[PET-OMat-S (machine-learned potential)] ordered Zr₂In₀.₅Ga₀.₅ [C2/m]: lowest optical phonon at the zone centre (negative if imaginary) = 63.42 cm⁻¹